Crystal & Space group & Theory & Remark & Average volume per atom [Å³ per atom] \\
\hline
IrRhIn2 & #123 & vdW-DF3-opt1 & - & 16.5 \\
CrP4 & Immm & r2SCAN meta-GGA & doubtful: it relaxed to a cell whose proportions differ from the given one's by over 8% & 19.6 \\